DFT (r2SCAN) gives Mg3RhPt2In3 (P-62m) an electrons per atom (filled shells, In 5p) of 2.5 and a band centre from the Fermi level (filled shells, In 5p) of -3.26 eV.

DFT (r2SCAN) gives Al2Ga4Sr3 (C2/m) a unscreened plasma energy of free electrons of 2.80 eV, a least unscreened plasma energy over polarisations of 2.04 eV, a lowest plasmon of 12.11 eV, a sunlight absorbed by an opaque piece of 46 %, a daylight through a 10 nm film of 18 % and a width of hyperbolic range of 0.00 eV.

DFT (r2SCAN) predicts that Sn2Ti6Si (P-62m) has a unscreened plasma energy of free electrons of 2.35 eV, a least unscreened plasma energy over polarisations of 1.41 eV, a lowest plasmon of 16.96 eV, a plasmonic quality −ε1/ε2 at 633 nm of 0.03, a sunlight absorbed by an opaque piece of 45 % and a daylight through a 10 nm film of 30 %.

DFT (r2SCAN) gives Au15AgMg4 (P4/mmm) an interband ε2 (0.5 eV) of 62, an interband ε2 (0.75 eV) of 30, an interband ε2 (1 eV) of 13, an interband ε2 (1.25 eV) of 7.0, an interband ε2 (1.5 eV) of 4.5 and an interband ε2 (2 eV) of 5.2.

DFT (r2SCAN) predicts that YNi4Au (F-43m) has a sizes of spin moments (with spin-orbit coupling, Ni) of 0.38 μB and a net spin moment (with spin-orbit coupling) of 1.24 μB per formula unit.

r2SCAN+U+rVV10 gives CsYNiCl6 (P312) an electron mass (in the ab plane) of 27 m_e.

DFT (r2SCAN) predicts that Al3ZnCa2 (Cm) has a unscreened plasma energy of free electrons of 3.72 eV, a least unscreened plasma energy over polarisations of 3.31 eV, a lowest plasmon of 12.64 eV, a sunlight absorbed by an opaque piece of 42 %, a daylight through a 10 nm film of 17 % and a width of hyperbolic range of 0.00 eV.

DFT (r2SCAN) predicts that CdK2Ge2O6 (C222_1) has a volume of 17 Å³ per atom.

DFT (r2SCAN) gives PdSi3As2 (P1) an elastic constant (C44) of 64.9 GPa, an elastic constant (C55) of 93.6 GPa, an elastic constant (C66) of 81.3 GPa, an elastic constant (C14) of 8.7 GPa, an elastic constant (C15) of 3.8 GPa and an elastic constant (C16) of -10.1 GPa.

DFT (r2SCAN) predicts that LaRh6GeSi3 (P-6m2) has an energy of formation of -0.9 eV per atom.

DFT (r2SCAN) gives ZrHfSr2As4 (P2/m) an interband ε2 (3 eV) of 5.8 and an interband ε2 (5 eV) of 11.

DFT (r2SCAN) predicts that BiTi2Zr2As (I4mm) has a field gradient Vzz (Ti) of -3.30 ×10²¹ V/m², a field gradient's asymmetry (Ti) of 0.29, a quadrupole coupling size (Ti) of 19.7 MHz, a highest NQR line (Ti) of 4.19 MHz, a field gradient Vzz (Bi) of 12.9 ×10²¹ V/m² and a field gradient's asymmetry (Bi) of 0.03.

DFT (r2SCAN) gives CuNiCo (P4/nmm) an electrons per atom (filled shells, Co 3d) of 7.7, a band centre from the Fermi level (filled shells, Co 3d) of -2.96 eV, an electrons per atom (filled shells, Ni 3d) of 8.9, a band centre from the Fermi level (filled shells, Ni 3d) of -2.03 eV, an electrons per atom (filled shells, Cu 3d) of 9.8 and a band centre from the Fermi level (filled shells, Cu 3d) of -2.97 eV.

DFT (r2SCAN) gives TiGe (Pnma) (remark: metallic, and in good metals electrons carry most of the heat) an electronic thermal conductivity by Wiedemann Franz at 300 K of 24 W/(m K), a bulk over shear modulus of 1.75, a longitudinal sound speed of 6.19 km/s, a transverse sound speed of 3.53 km/s, a mean sound speed of 3.92 km/s, a Debye temperature of 464 K and a minimum lattice thermal conductivity of 1.2 W/(m K).

DFT (r2SCAN) gives K5Mo4O14F (C2/c) a nearest neighbours (Mo–O) of 1.74 Å, a nearest neighbours (Mo–F) of 2.22 Å, a nearest neighbours (K–O) of 2.65 Å and a nearest neighbours (K–F) of 2.74 Å.

hybrid DFT (HSE06) gives CePa4N5 (R-3m) a sizes of the largest moments within atomic spheres (Ce) of 0.85 μB.

DFT (r2SCAN) predicts that Pd8Te2Se (C2/m) has a volume of 17 Å³ per atom.

hybrid DFT (HSE06) predicts that BSe (Fmm2) has a calculated band gap of 2.7 eV.

DFT (r2SCAN) gives PbPt5Si (P4/mmm) a resistivity times mean free path along worst axis of 40.8 ×10⁻¹⁶ Ω m².

hybrid DFT (HSE06) predicts that C2H6CsF2Ga (C2/c) has a calculated band gap of 6.1 eV.

DFT (r2SCAN) gives La2TeO6 (P321) a nearest neighbours (Te–O) of 1.93 Å and a nearest neighbours (La–O) of 2.35 Å.

DFT (r2SCAN) predicts that Sm2CN3Cl (Cmmm) has an electron mass (along b) of 0.69 m_e, an electron mass (along c) of 0.82 m_e and an electron mass (along a) of 0.85 m_e.

DFT (r2SCAN) predicts that ordered V3Sn0.5Si0.5 (Pm-3) has a states at the Fermi level per eV per atom of its element (V 3d) of 1.23, a states at the Fermi level per eV per atom of its element (Sn 5s) of 0.015, a states at the Fermi level per eV per atom of its element (Sn 5p) of 0.21 and a states at the Fermi level per eV per atom of its element (Si 3p) of 0.16.

DFT (r2SCAN) gives Zr3IrGa3Ge2 (P-62m) (remark: metallic, and in good metals electrons carry most of the heat) a bulk over shear modulus of 5.62, a longitudinal sound speed of 4.43 km/s, a transverse sound speed of 1.68 km/s, a mean sound speed of 1.91 km/s, a Debye temperature of 219 K and a minimum lattice thermal conductivity of 0.65 W/(m K).

r2SCAN+rVV10 gives Sc3SbTe2 (C2/c) an interband ε2 (0.5 eV) of 17, an interband ε2 (0.75 eV) of 5.2, an interband ε2 (1 eV) of 3.4, an interband ε2 (1.25 eV) of 3.9, an interband ε2 (1.5 eV) of 4.9 and an interband ε2 (2 eV) of 6.2.

DFT (r2SCAN) predicts that Co3P2 (P-4m2) has a unscreened plasma energy of free electrons of 2.85 eV, a least unscreened plasma energy over polarisations of 2.64 eV, a lowest plasmon of 22.87 eV, a sunlight absorbed by an opaque piece of 47 %, a daylight through a 10 nm film of 18 % and a width of hyperbolic range of 0.00 eV.

DFT (r2SCAN) predicts that HfP (R3m) has a calculated band gap with spin-orbit coupling of 0.00 eV.

r2SCAN shifted to the HSE06 gap predicts that YNaSiS4 (P2_1/m) has an onset of direct absorption at 1 per μm of 3.91 eV, a calculated onset above band gap of 0.55 eV, an onset of direct absorption at 10 per μm of 4.47 eV, a direct absorption at 589 nm of 0.00 per μm and an efficiency of an ideal solar cell 0.5 μm thick by direct absorption of 0.2 %.

DFT (r2SCAN) gives CrScLa2S6 (P2_1/c) an elastic constant (C11) of 108 GPa, an elastic constant (C12) of 69.7 GPa, an elastic constant (C13) of 51.9 GPa, an elastic constant (C22) of 139 GPa, an elastic constant (C23) of 55.2 GPa and an elastic constant (C33) of 154 GPa.

DFT (r2SCAN) predicts that V2Co3Ga2 (R-3m) has a mean interband ε2 from 800 to 2500 nm of 23.

r2SCAN+rVV10 predicts that C26H22N6 (P-1) has a mean electron mass of 10.00 electron masses.

DFT (r2SCAN) predicts that Pd3Pt2Cu3 (Immm) has a nearest neighbours (Pd–Cu) of 2.62 Å and a nearest neighbours (Pt–Cu) of 2.66 Å.